Simulation summary

Calculations on hexagonal lithium nickel phosphide Li<sub>2</sub>Ni<sub>12</sub>P<sub>7</sub> (P-6) (crystal structure from r2SCAN) with LAK yield a resistivity–mean free path product for transport along a, constant-λ approximation of 25.5 ×10⁻¹⁶ Ω m², a resistivity–mean free path product for transport along c, constant-λ approximation of 12.0 ×10⁻¹⁶ Ω m² and a ρ×λ figure of merit (constant mean free path, from the isotropic average of the conductivity tensor) of 18.6 ×10⁻¹⁶ Ω m².
With r2SCAN+SOC, we obtain for D022 Ni<sub>3</sub>Ta (I4/mmm) (remark: not checked against measurements) a resistivity–mean free path product for transport along a, constant-λ approximation of 12.7 ×10⁻¹⁶ Ω m², a resistivity–mean free path product for transport along c, constant-λ approximation of 15.1 ×10⁻¹⁶ Ω m² and a (ρ₀λ)_avg, average over transport directions, constant mean free path of 13.4 ×10⁻¹⁶ Ω m².